crystal; system; theory; remark; result
SiMe3(NMe2) adsorbed on bare bixbyite Y2O3(111); coverage 0.52 per nm², intact; r2SCAN+rVV10; -; "net Bader charge on the adsorbate -0.04 e; vacuum level shift on adsorption -0.50 eV"
CH3C(CH2)O(ads) on TiN(100) with N/Ti termination; -; rev-vdW-DF2; -; "net Bader charge on the adsorbate -0.65 e; work function change on adsorption (one adsorbate per 1.07 nm²) 0.20 eV; highest harmonic wavenumber of the adsorbate 3139 cm-1"
HfCp2Me2 adsorbed on bare Cu(111); coverage 1.14 per nm², intact; r2SCAN+rVV10; -; "net Bader charge on the adsorbate 0.04 e; work function change on adsorption -1.06 eV"
CCHCHCHC adsorbed on Si-terminated C49-TiSi2(021) (axes a < c < b); -; rev-vdW-DF2; -; "net Bader charge on the adsorbate -3.67 e; work function change on adsorption (one adsorbate per 1.36 nm²) -0.41 eV; highest harmonic wavenumber of the adsorbate 3053 cm-1"
CoCp(CO)2 adsorbed on AlN(0001), with NH2 on three in four of the top Al atoms and NH3 on the rest; coverage 1.00 per nm², intact; r2SCAN+rVV10; the slab has an unscreened polarization field; "net Bader charge on the adsorbate -0.02 e; vacuum level shift on adsorption -0.30 eV"
AlHMe2 adsorbed on bare cubic TaN(100), distorted; coverage 0.65 per nm², intact; r2SCAN+rVV10; "the thin slab distorts; the surface is metastable, as it has a lower form"; "net Bader charge on the adsorbate 0.18 e; work function change on adsorption -0.04 eV"
SiH3(NEt2) adsorbed on fluorinated α-Al2O3(0001), with 15.3 bridging F per nm²; coverage 0.73 per nm², intact; r2SCAN+rVV10; -; "net Bader charge on the adsorbate 0.04 e; vacuum level shift on adsorption -0.06 eV"
SiMe3Cl adsorbed on amorphous SiO2 with 4.1 Si-CH3 per nm²; coverage 0.69 per nm², intact; r2SCAN+rVV10; one small patch, and a learned potential made the glass; "net Bader charge on the adsorbate 0.01 e; vacuum level shift on adsorption 0.10 eV"
EtOH adsorbed on Si(100)-(2×1), with one H on each dimer atom; coverage 0.85 per nm², intact; r2SCAN+rVV10; -; "net Bader charge on the adsorbate -0.02 e; vacuum level shift on adsorption -0.38 eV"
Rh(CH2CHCHCH) adsorbed on the Rh (111) facet; -; rev-vdW-DF2; -; "net Bader charge on the adsorbate -0.16 e; work function change on adsorption (one adsorbate per 1.01 nm²) -0.89 eV; highest harmonic wavenumber of the adsorbate 3034 cm-1"
CH2C(CH2)CO adsorbed on Ru(0001); -; rev-vdW-DF2; -; "net Bader charge on the adsorbate -0.78 e; work function change on adsorption (one adsorbate per 1.02 nm²) -0.31 eV; highest harmonic wavenumber of the adsorbate 3104 cm-1"
H2 on Si-terminated tetragonal MoSi2(112) with 16.9 preadsorbed F atoms per nm²; 1.24 nm² cell; rev-vdW-DF2; "the surface itself rearranges; may include a further rebuilding of the surface"; "net Bader charge on the adsorbate 0.01 e; work function change on adsorption -0.02 eV; highest harmonic wavenumber of the adsorbate 4282 cm-1"
BF3 adsorbate on hexagonal La2O3(0001) bearing 10.0 OH per nm² from hydroxylation; coverage 0.83 per nm², intact; r2SCAN+rVV10; "one of several forms of this termination; the surface is metastable, as it has a lower form"; "net Bader charge on the adsorbate -0.09 e; vacuum level shift on adsorption 0.96 eV"
Ni(EtCp) adsorbed on Ni/Si-terminated NiSi(010) (axes b < a < c); -; rev-vdW-DF2; -; "net Bader charge on the adsorbate -0.87 e; work function change on adsorption (one adsorbate per 1.16 nm²) -0.90 eV; highest harmonic wavenumber of the adsorbate 3107 cm-1"
InCl3 adsorbed on the hydroxylated anatase TiO2 (001) surface (4.7 terminal OH nm⁻²); coverage 0.78 per nm², intact; r2SCAN+rVV10; the real surface's reconstruction is left out; "net Bader charge on the adsorbate -0.04 e; vacuum level shift on adsorption 0.48 eV"
CCCC adsorbed at the Ru/Si-terminated (110) face of CsCl-type RuSi; -; rev-vdW-DF2; the surface itself rearranges; "net Bader charge on the adsorbate -2.11 e; work function change on adsorption (one adsorbate per 0.97 nm²) -0.18 eV; highest harmonic wavenumber of the adsorbate 1783 cm-1"
PH3 adsorbed on amorphous HfO2 with 6.7 F per nm²; coverage 0.84 per nm², intact; r2SCAN+rVV10; "one small patch, and a learned potential made the glass; the surface is metastable, as it has a lower form; a bond of the surface opens"; "net Bader charge on the adsorbate 0.13 e; vacuum level shift on adsorption -0.56 eV"
Mo(H2O)(NH2) adsorbed on the Mo/N-terminated (001) surface of β-Mo2N; -; rev-vdW-DF2; -; "net Bader charge on the adsorbate 0.03 e; work function change on adsorption (one adsorbate per 1.08 nm²) -0.57 eV; highest harmonic wavenumber of the adsorbate 3530 cm-1"
W(CO)6 adsorbate on a clean NiAl(110) substrate; coverage 1.08 per nm², intact; r2SCAN+rVV10; at best metastable, as a reacted form is lower in r2SCAN+rVV10; "net Bader charge on the adsorbate -1.47 e; work function change on adsorption -0.10 eV"
Al(CH3CH(CH2)CH3)Cp adsorbed on Al-terminated Al3Ta(110); -; rev-vdW-DF2; -; "net Bader charge on the adsorbate -0.31 e; work function change on adsorption (one adsorbate per 1.86 nm²) -0.30 eV; highest harmonic wavenumber of the adsorbate 3131 cm-1"
cyclo[C(CH2CH3)CH2CH2CH2CH2] surface species on molybdenum (110); -; rev-vdW-DF2; -; "net Bader charge on the adsorbate -0.45 e; work function change on adsorption (one adsorbate per 1.12 nm²) -1.12 eV; highest harmonic wavenumber of the adsorbate 3014 cm-1"
adsorbed HBr on rutile SnO2(110) after fluorination to 4.7 terminal plus 4.7 bridging F per nm²; coverage 0.78 per nm², intact; r2SCAN+rVV10; -; "net Bader charge on the adsorbate 0.07 e; vacuum level shift on adsorption -0.07 eV"
ZrCp2 adsorbed on Si-terminated ZrSi2(021) (axes c < a < b); -; rev-vdW-DF2; -; "net Bader charge on the adsorbate 0.65 e; work function change on adsorption (one adsorbate per 1.53 nm²) -1.04 eV; highest harmonic wavenumber of the adsorbate 3153 cm-1"
adsorbed C2H5 on the Al-terminated γ-TiAl(110) surface; -; rev-vdW-DF2; -; "net Bader charge on the adsorbate -0.72 e; work function change on adsorption (one adsorbate per 1.37 nm²) 0.09 eV; highest harmonic wavenumber of the adsorbate 2964 cm-1"